compound	symmetry	case	theory	remark	lattice thermal conductivity within one 100 nm grain (a) [W/(m K)]	lattice thermal conductivity within one 100 nm grain (b) [W/(m K)]	lattice thermal conductivity within one 100 nm grain (c) [W/(m K)]
CaZnCo₂F₈	Cmmm, no. 65	at 300 K	r2SCAN+U	-	3.3	2.6	4.2
Ir3Si4	Pnma	at 300 K	DFT (r2SCAN)	metallic, and in good metals electrons carry most of the heat; the lattice part leaves out scattering by electrons, so may be too high	4.2	6.6	5.2
Nd₃AgSiS₇	P6₃, no. 173	at 600 K	DFT (r2SCAN)	-	0.77	0.77	1.6
γ-eucryptite (LiAlSiO4)	Pc	at 300 K	DFT (r2SCAN)	-	4.3	6.2	4.5
ScSiSe₃	R3̄, no. 148	at 300 K	r2SCAN+rVV10	-	6.1	6.1	0.78
Tl₂Nb₃Br₉	C2/m, no. 12	at 600 K	r2SCAN+rVV10	-	0.27	0.21	0.24
La₂SF₄	R3̄m, no. 166	at 300 K	DFT (r2SCAN)	-	2.7	2.7	1.9
LaZnAsSe	R3̄m, no. 166	at 300 K	r2SCAN+rVV10	-	2.4	2.4	0.43
SrAs	P6̄2m, no. 189	at 300 K	r2SCAN+rVV10	-	3.0	3.0	3.4
Ba₂FeS₃	Pnma, no. 62	at 300 K	r2SCAN+rVV10	-	1.6	2.4	1.4
NaFe(SeO₄)₂	C2/m, no. 12	at 300 K	r2SCAN+U	-	1.5	2.6	1.1
LiInW₂O₈	C2/c, no. 15	at 300 K	DFT (r2SCAN)	-	2.6	1.9	4.1
MnRhTiSe₄	Cm, no. 8	at 300 K	DFT (r2SCAN)	metallic, and in good metals electrons carry most of the heat; the lattice part leaves out scattering by electrons, so may be too high	0.94	1.8	1.1
SrLaAgTe₂Se	Cmcm, no. 63	at 300 K	r2SCAN+rVV10	-	1.4	0.72	0.94
Sr₂CuTe₂F₂	P4̄m2, no. 115	at 300 K	DFT (r2SCAN)	metallic, and in good metals electrons carry most of the heat; the lattice part leaves out scattering by electrons, so may be too high	1.9	1.9	1.3
Mg₂MnWO₆	R3, no. 146	at 300 K	r2SCAN+U	-	3.8	3.8	3.5